Computed values

Crystal; Symmetry; System; Functional; Remark; Result
transition state of the gas-phase protolysis Ti(CH3)2Cp2 + HCl → Ti(CH3)2CpCl + CpH; -; reaction path with spin multiplicity 1; ωB97X-D3(BJ); -; "H···C separation in the nascent bond 1.20 Å; Mayer bond order (MBO) of the H–C bond being formed 0.62"
GaN; -; In–N defect pair (In(Ga)–N(i)), total magnetization (μB): 2 for q = +1, 1 for q = 0, metastable minimum for q = 0; r²SCAN; "the pair isn't bound at some charges; such barriers missed their lab check, and real ones can be far lower"; "height of the crossing point above the initial-state minimum in the configuration coordinate diagram, electron capture at q = +1 0.01 eV; Marcus barrier height for electron trapping at the defect with charge +1 0.00 eV; Marcus-theory energy barrier to hole capture, initial charge 0 0.08 eV"
the reaction Al(CH3)2Cl* → Al(CH3)Cl* + CH3* on Al-terminated θ-CuAl2(001) precovered with 2.2 hfac per nm²; -; 1.83 nm² cell, hfac: hexafluoroacetylacetonate; harmonic transition-state theory on RPBE//rev-vdW-DF2; "the layer rearranges into a lower form than its reference; the layer has a lower arrangement that the search missed; counts from the reactant's rearranged layer; the top may be too high, as its layer is in a higher form than the reactant's; the search may have missed a lower arrangement of the layer; may be too fast, as any rise to the separated fragments isn't counted; the reactant is unbound in this method, so this means little"; "log10 of the rate constant of the forward reaction in s⁻¹ at 200 °C 3.0; log10 of the rate constant of the forward reaction in s⁻¹ at 300 °C 4.6; log10 of the rate constant of the forward reaction in s⁻¹ at 400 °C 5.7"
amorphous In-Zn oxide (In:Zn = 2:1); -; "O atom (neighbours Zn at 1.88 Å (which has 4 O), Zn at 2.01 Å (5 O), In at 2.12 Å (6 O); 2.95 Å from the defect) at an O vacancy (charge +2; the missing O was bonded to 2 In and 1 Zn; nearest metals In at 2.1 Å, Zn at 2.4 Å, In at 3.0 Å, Zn at 3.0 Å and In at 3.2 Å)"; HSE06 ΔSCF on r2SCAN geometries; "not checked against measurements; a learned potential made the glass; includes a lasting rearrangement of the glass; without the cell's charged background, about 0.2 eV higher per unit of positive charge"; core-electron binding energy shift ΔCEBE of O 1s from the O mean in the defect-free film -1.02 eV
NH2- and NH-covered beta-phase Si3N4(0001) (6.0 and 6.0 per nm², respectively); -; "C atom (in a molecule with no bond to the surface; bonded to 3 C and Hf; one of 2 alike) of intact adsorbed Hf(MeCp)2Me(OMe), areal coverage of 0.67 per square nanometer"; PBEsol ΔSCF on r2SCAN+rVV10 geometries; its lab check passed, but had no case like this; BE(C 1s) relative to E_vac of the surface prior to adsorption (single-line experimental calibration) 289.08 eV
interstitial hydrogen near the interface between GeO2 and Ge(001); -; 2.5 Å into the Ge from interface 2, bonded to 1 O at charge +1, bonded to 1 Ge at charge -1; HISS; "one site in one model; a metastable level in HSE06; includes a wider rearrangement of the stack; the same calculation in HSE06 missed its lab check"; trap energy ET − EV for the 0/-1 transition, referenced to the Ge valence band 0.38 eV
hydrogen interstitial (H_i) in amorphous In-Hf oxide with In:Hf = 5:1; -; average over samples; HSE; "a learned potential made the glass; not checked against measurements; the RPA puts such levels lower in energy; some of its traps are shallow in r2SCAN, and may ionise in a larger cell"; +1/-1 transition level depth below the conduction band edge, from the global-minimum site of each charge state -0.62 eV
tetragonal (P42/nmc) Hf0.25Zr0.75O2 with Ca on 6.25% of the cation sites and compensating vacancies on 3.12% of the O sites; -; stress-free, one quasi-random Zr23Hf7Ca2O62 cell; DFT-LDA; "not checked against measurements; the tetragonal cell is distorted, and is tetragonal only on average"; mean high-frequency relative permittivity 5.31
Cl/Si(111) (1 ML, one Cl on each top Si); -; "Ru atom (in O2Ru; bonded to 2 O, and to Cl of the surface) of reacted RuO4 (split into ClO2Ru (with Cl from the slab, on Si) and 2 × O (on Si)), areal coverage of 0.87 per square nanometer"; PBEsol ΔSCF on r2SCAN+rVV10 geometries; "not checked against measurements; other products may be lower; less sure, as electrons probably drifted into a level that the hole pulls down; less sure for a transition metal in a compound"; Ru 3d5/2 XPS peak shift in binding energy, referenced to Ru with 4 bonded O neighbours in RuO4 vapour -7.59 eV
antiferrodistortive SrTiO3; -; Ti-site Pd, charge -1, spin 1/2, about C1 symmetry, nucleus: O with 1 Ti at 1.89 Å, 1 Pd at 2.00 Å and 4 Sr at 2.63 to 2.89 Å, 2.0 Å from the atom with the most spin; HSE; some of the distortion may be the host's own; p-projected spin magnetization within the atom's PAW sphere 0.010 electrons
tetragonal GeO2; -; Al–H defect pair (Al(Ge)–H(i)), charge 0, C1 symmetry, local vibrational mode: the 2nd highest of 4, a bend or wag of H across its bond to O; HSE06 at r2SCAN's lattice; -; mode frequency (harmonic) 1253 cm-1
C; Fd-3m, no. 227; B–Sn defect pair (B(C)–Sn(C)), global-minimum configuration found for each charge state; HSE; -; "ΔEf (q = 0) at a hydrostatic volume change ΔV/V0 = -1.5% 770 meV; ΔEf (q = 0) at a hydrostatic volume change ΔV/V0 = +1.5% -753 meV; strain-induced change in formation energy of the defect in charge state 0, most favourable orientation, (001) biaxial strain of -2% 1796 meV; strain-induced change in formation energy of the defect in charge state 0, most favourable orientation, (001) biaxial strain of +2% -1774 meV; strain-induced shift in formation energy for the lowest-energy defect orientation, uniaxial stress along [110], -1% strain, q = 0 393 meV; strain-induced shift in formation energy for the lowest-energy defect orientation, uniaxial stress along [110], +1% strain, q = 0 -484 meV"
Ir(111) (clean); -; "band of the rock of CH3 bonded to Si (mixed with the antisymmetric Si-C stretch of CH3 bonded to Si; the 2nd highest in wavenumber of 3 such; 2 modes per cell) at the reacting site before the step Cl* + SiMe3* → SiMe3Cl (earlier: SiMe3Cl dissociates at its bond to Cl), 1.0 nm² per periodic cell"; GGA-PBEsol; such values missed their lab check in r2SCAN+rVV10; ω_harm (intensity-weighted mean) 705 cm-1
In-Ga-O in the amorphous phase (In:Ga at. ratio 1:5); -; "Ga atom (bonded to 4 O; 2.66 Å from the defect) at an O vacancy (charge +2; the missing O was bonded to 1 In and 2 Ga; nearest metals In at 1.9 Å, Ga at 2.0 Å, Ga at 2.6 Å, Ga at 2.7 Å and In at 3.3 Å)"; LAK on r2SCAN geometries; "such values missed their lab check; a learned potential made the glass; includes a lasting rearrangement of the glass"; ⁷¹Ga quadrupole coupling C_Q (eQV_zz/h) 11.6 MHz
bare Si0.5Ge0.5(001)-2×1; -; band of the symmetric C-H stretch of CH3 bonded to Si (one mode per cell) at the reacting site after the step SiH3CH3(g) → SiH2CH3* + H* (at the two atoms of one dimer (bare Si and bare Si)), 2.5 nm² per periodic cell; r2SCAN+rVV10; "not checked against measurements; the product may have lower forms"; IR intensity per cell from the dynamic dipole normal to the surface 0.1 km/mol
H* on Rh(211) with 3.7 pre-adsorbed Si* per nm²; -; slab cell with a surface area of 1.07 nm²; RPBE//rev-vdW-DF2; the same calculation in rev-vdW-DF2 missed its lab check on clean surfaces; "formation energy E_f with respect to gaseous H2 -0.44 eV; E_ads − E_ads(clean surface), positive if weaker -0.01 eV"
gas-phase protolysis W((CH3)3CN)2(N(CH3)2)2 + HI → W((CH3)3CN)2(N(CH3)2)I + HN(CH3)2; -; -; ωB97M-V//ωB97X-D3(BJ); this method missed its lab check on transition metals' reaction enthalpies; "298 K reaction enthalpy -68.9 kJ/mol; Gibbs free energy change for the reaction at 100 °C and 1 bar -77.3 kJ/mol; Gibbs free energy change for the reaction at 200 °C and 1 bar -79.7 kJ/mol; Gibbs free energy change for the reaction at 300 °C and 1 bar -82.0 kJ/mol; Gibbs free energy change for the reaction at 400 °C and 1 bar -84.1 kJ/mol"
step Ru(acac)2(CO)2* → Ru(acac)(CO)2* + acac* on an Ru(0001) slab carrying 5.0 preadsorbed O per nm²; -; 1.59 nm² cell, acac: acetylacetonate; harmonic transition-state theory on r2SCAN+rVV10//rev-vdW-DF2; "the same calculation in rev-vdW-DF2 missed its lab check on clean surfaces' barriers; a lower path may have been missed; DFT didn't follow the whole path; may be too fast, as any rise to the separated fragments isn't counted"; "log10 of the rate constant of the forward reaction in s⁻¹ at 200 °C 5.0; log10 of the rate constant of the forward reaction in s⁻¹ at 300 °C 6.4; log10 of the rate constant of the forward reaction in s⁻¹ at 400 °C 7.4"
monoclinic HfO2; P21/c; C on O's site next to Mg on Hf's site, charge -1, spin 1/2, on the O site with 3 Hf at a mean 2.08 Å, about C1 symmetry, nucleus: Hf with 6 O at 1.98 to 2.32 Å and 1 C at 2.47 Å, 2.47 Å from the atom with the most spin; PBEsol on HSE06 geometries; this charge is never the stable one; atomic spin population (Voronoi partitioning) 0.063 electrons
bare W(110); -; "surface W atom (bonded to 10 W, and to N of the adsorbate; 0.1 Å above the adsorbate-free surface's top heavy atom; one of 2 alike) beside the adsorbed product of the step NMe2* → MeN=CH2* + H* (earlier: NMe2 is adsorbed alone), coverage 0.88 per nm²"; r2SCAN+rVV10; the product may have lower forms; "W-W bond length (min) 2.71 Å; upper end of the W–W bond-length range 3.19 Å; tungsten–nitrogen bond distance to the adsorbate 2.22 Å"
α-cristobalite SiO2(101) with 4.9 single silanols per nm²; -; "C atom (in C9H17HfN2O3; bonded to H, 2 C and Hf) of the adsorbed product of the step O-Hf(C5H5)(NMe2)2* + O3 → O-Hf(NMe2)2(C5H5O3)* (earlier: HfCp(NMe2)3 binds at O-H and loses NMe2 as HNMe2), coverage 0.61 per nm²"; r2SCAN ΔSCF on r2SCAN+rVV10 geometries; "not checked against measurements; the product may have lower forms"; initial-state part of the C 1s shift (relative to C bonded to H, 2 C and Hf in gaseous HfCp(NMe2)3) -0.34 eV
CH3 adsorbed on Mo(110) precovered with 8.9 Cl per nm²; -; 1.12 nm² cell; rev-vdW-DF2; "this method missed its lab check on clean surfaces; the layer rearranges into a higher form than its reference, and a lower one may exist"; "adsorbate binding energy (negative = attractive) -1.14 eV; E_ads − E_ads(clean surface), positive if weaker 1.54 eV"
Al-O bond-breaking step in wet etching of Al2O3 (modeled by the AlF2(H2O)-OAl(OH)2(H2O) cluster) by liquid water; -; 3 extra explicit H2O, pure water, hydrolysis reaction; ωB97M-V/C-PCM//B3LYP-D4; "this method missed its lab check; includes the metal's uptake of water; the metal may hold too few waters; forms with a further bridge, which can be much lower, were left out"; relative Gibbs energy of the post-reaction complex (25 °C, separated reactants as zero) -38.7 kJ/mol
rock-salt MgO with 1 Nb for Mg and 3 Li for Mg in 16 formula units; -; lowest arrangement found, stress-free, space group Fmm2, pseudocubic axes a ≤ b ≤ c, single domain at 0 K and fixed strain; DFT-LDA; "the same calculation in r2SCAN+rVV10 missed its lab check; r2SCAN+rVV10 misses the rise in permittivity seen in real (Be,Mg)O films"; "static relative permittivity εr (lowest principal value) 12.8; second-largest principal static dielectric constant 12.8; largest principal component of the total (electronic + ionic) static dielectric tensor 13.7"